tetragonal NaAlSe<sub>2</sub> in I-42d
functional: DFT (PBEsol)
formation energy from the elements: -1.00 eV atom⁻¹